Calculated properties

Compound; System; Functional; Remark; Result
adsorbate-free Ta(110) surface; ordered monolayer of the thiol C4H10S (R-SH → RS* + ½ H2, R = butyl), Γ = 4.35 molecules nm⁻², 1/cell; r2SCAN+rVV10 on rev-vdW-DF2 geometries; not checked against measurements; "reaction energy per molecule (from the uncoated surface and the gas, negative if favourable) -3.32 eV; work function of the uncoated surface 5.01 eV"
hydroxylated (-111) surface of monoclinic HfO2 with 2.3 terminal and 2.3 bridging OH groups per nm²; "Si atom (in C3H7Cl2Si; bonded to C and 2 Cl, and to 2 O of the surface) of the adsorbed product of the step O-H* + Si(nPr)Cl3 → O-Si(nPr)Cl2* + HCl, adsorbate coverage of 0.76 per nm²"; r2SCAN on r2SCAN+rVV10 geometries; the product may have lower forms; "Bader charge of Si (ground state) 2.92 e; Bader charge of Si (with the core hole, counting its charge) 2.36 e; adsorbate's gain of Bader electrons with the core hole (which overstates the charge transfer) 0.47"
gas-phase dissociative electron attachment e⁻ + SnMe3(GeH3) → SnMe2(GeH3) + CH3⁻; -; PBE0-D3(BJ)//ωB97X-D3(BJ); not checked against measurements; thermochemical threshold energy at 0 K 2.89 eV
amorphous Si3N4 with areal densities of 4.3 × 10¹⁴ NH2/cm² and 4.3 × 10¹⁴ NH/cm²; "F atom (in F5Mo; bonded to Mo; F-Mo 1.88 Å; one of 4 alike) of reacted MoF6 (split into F5Mo (on N) and F (on Si)), adsorbate coverage of 0.86 per nm²"; r2SCAN ΔSCF on r2SCAN+rVV10 geometries; "not checked against measurements; one small patch, and a learned potential made the glass; the surface is metastable, as it has a lower form; other products may be lower"; "core-level F 1s binding-energy shift (relative to F bonded to Mo in gaseous MoF6) -4.36 eV; initial-state part of the F 1s shift (relative to F bonded to Mo in gaseous MoF6) -3.20 eV; final-state (screening) part of the F 1s shift (relative to F bonded to Mo in gaseous MoF6) -1.16 eV"
W(110) (clean surface); "reaction Hf(NO3)4 → HfN4O12* (with its ring open) at a full inhibitor layer of acetic acid (bound by AcOH → C2H3O2* + ½ H2; 7.4 per nm²), less one molecule per cell,, 1.48 nm² supercell"; optB88-vdW//r2SCAN+rVV10; "not checked against measurements; a higher saddle may lie on the way; an unconfirmed saddle; the inhibitors move aside, over an unknown barrier"; transition-state energy (relative to the separated reactants) -1.42 eV
In-Zn-O in the amorphous phase (In:Zn at. ratio 1:5); "H atom (of a hydroxyl; nearest O at 0.967 and 2.44 Å; its O has Zn at 1.96 Å (which has 4 O), Zn at 1.97 Å (4 O)) at interstitial H (charge -1; as a hydroxyl; nearest metals Zn at 2.4 Å, Zn at 2.4 Å, Zn at 2.6 Å, Zn at 2.8 Å and Zn at 2.9 Å)"; HSE06 on r2SCAN geometries; "such values missed their lab check, which had only other elements; a learned potential made the glass; it may ionize in a larger cell; metals trap two of the electrons, and in HSE06 such forms are almost never as stable as charge +1; includes a lasting rearrangement of the glass"; "quadrupole coupling C_Q of ²H 0.302 MHz; field-gradient asymmetry η 0.02"
complexation equilibrium [Pt(H2O)4]²⁺ + C2O4²⁻ ⇌ [Pt(C2O4)(H2O)2] + 2 H2O in water; ligand, in any protonation state: oxalate; DLPNO-CCSD(T)/CBS//B3LYP-D4 plus ωB97M-V/SMD solvation with no outer waters; "the same calculation in ωB97M-V/SMD missed its lab check; the method's mean absolute error on like measurements is 9.5 log units"; log10 of the binding constant at 25 °C 27.9
4H-carborundum; point defect Ni_Si, most stable configuration of each charge state; DFT-HSE06; not checked against measurements; "lowest principal value of the elastic dipole (positive if it expands the crystal) (charge -1, Fermi level at the valence band top) 3.0 eV; middle principal value of the elastic dipole (positive if it expands the crystal) (charge -1, Fermi level at the valence band top) 3.0 eV; highest principal value of the elastic dipole (positive if it expands the crystal) (charge -1, Fermi level at the valence band top) 7.4 eV"
F on O's site in amorphous In-Ga oxide (In:Ga = 1:5); at an O site originally bonded to Ga at 1.83 Å, Ga at 1.95 Å, Ga at 1.95 Å; DFT-HSE06; "a learned potential made the glass; not checked against measurements; one site in one model"; transition level below conduction band (+1/-1) -0.60 eV
Zr(NEtMe)4 adsorbed on bare β-Ga2O3(010); coverage 0.49 per nm², intact; RPBE-D3//r2SCAN+rVV10; "not checked against measurements; partly dissociated, with a bond stretched by over 18%; the surface is metastable, as it has a lower form; a bond of the surface opens"; adsorption energy (negative if bound) -4.58 eV
AlMe3 adsorbed on GaN(0001), with three F for every four top Ga atoms; undissociated, 0.95 molecules/nm²; RPBE-D3//r2SCAN+rVV10; "not checked against measurements; the slab has an unscreened polarization field; counts from the monomer, though the vapour can be largely dimers; at best metastable, as a reacted form is lower in r2SCAN+rVV10; a bond of the surface opens"; adsorption energy (negative if bound) -2.94 eV
hydroxylated α-cristobalite SiO2(101) with 4.9 single silanols per nm²; "reaction O-AlCl2* + H → O-AlCl* + HCl (ligand's removal by a hydrogen atom; following O-H* + AlCl3 → O-AlCl2* + HCl; the grafted Al is bonded to one O and one OH of the surface), 1.63 nm² surface cell"; rev-vdW-DF2//r2SCAN+rVV10; not checked against measurements; "adsorption energy before reaction (negative if bound) -0.09 eV; reaction energy (from the separated reactants to the separated products) 0.64 eV; reaction energy (from the separated reactants to the adsorbed products, before desorption) 0.28 eV; desorption energy of the gaseous product 0.36 eV"
amorphous In-Ga-Zn-O (In:Ga:Zn = 3:1:2); "H atom (neighbours In at 1.82 Å (which has 4 O), In at 1.94 Å (4 O); nearest O at 2.58 and 2.58 Å) at an O vacancy holding one H (charge +1; as H on metal; the missing O was bonded to 3 In and 1 Ga; nearest metals In at 2.0 Å, In at 2.2 Å, In at 2.3 Å, Ga at 2.8 Å and Zn at 3.2 Å)"; HSE06 on r2SCAN geometries; "such values missed their lab check, which had only other elements; a learned potential made the glass"; "quadrupole coupling C_Q of ²H 0.053 MHz; field-gradient asymmetry η 0.60"
clean amorphous InGaZnO4 surface; O atom (bonded to Mo, and to Ga of the surface) of intact adsorbed MoO2Cl2, adsorbate coverage of 0.86 per nm²; r2SCAN+rVV10; "one small patch, and a learned potential made the glass; partly dissociated, with a bond stretched by over 18%; at best metastable, as a reacted form is lower"; "bond length O-Mo 1.73 Å; bond length O-Ga (to the surface) 2.21 Å; height above the adsorbate-free surface's top heavy atom 0.0 Å"
unsupported 5-cation-layer slab model of the rutile (P42/mnm) SnO2 (100) surface; no adsorbates; one-shot HSE06 on r2SCAN+rVV10 orbitals and geometries; "not checked against measurements; the k-mesh can miss a band edge"; ionisation energy (mean of both faces) 9.16 eV
single Mo_Si defect 4.1 Å beneath the Si-terminated NbSi2(10-12) surface; -; rev-vdW-DF2; -; "height of Mo above the clean surface's top atoms -3.93 Å; displacement of Mo from the lattice site 0.25 Å; distance from Mo to the nearest Si 2.59 Å; distance from Mo to the nearest Nb 2.60 Å; Bader charge of Mo 0.03 e; largest displacement of a host atom 0.22 Å"